- KBa4Sb3O in I4/mcm, -1.5% biaxial strain in the (010) plane: r²SCAN perpendicular strain ε⊥ along the (010) normal 1.084 %
- Ag3Cu2NiSn2 in Amm2, ε_biax = -0.75% in the (010) plane: GGA-PBEsol perpendicular strain ε⊥ along the (010) normal 1.037 %